an N vacancy near the interface of SiO2 on Si3N4, 6.2 Å into the amorphous Si3N4 from interface 2, at a site bonded to 3 Si by r²SCAN (remark: one site in one model; a metastable level in HSE06; the glass itself may hold the carrier; the same calculation in HSE06 missed its lab check) -> trap energy ET − EV for the -2/-3 transition, with respect to the a-Si3N4 valence band 2.63 eV